Simulation summary

monoclinic hafnium oxide (space group P2₁/c), Bᵢ, charge -2, spin 1/2, about C1 symmetry, nucleus: Hf with 7 O at 2.05 to 2.24 Å, 4.72 Å from the atom with the most spin
functional: r2SCAN on HSE06 geometries
remark: hardly checked against measurements for such a metal; this charge is never the stable one; the orbital term is left out, and may be large; the isotropic part lacks core polarization
isotropic hyperfine coupling constant of ¹⁷⁷Hf: 19.5 MHz
dipolar ¹⁷⁷Hf hyperfine coupling constant T (A∥ = a_iso + 2T): 1.29 MHz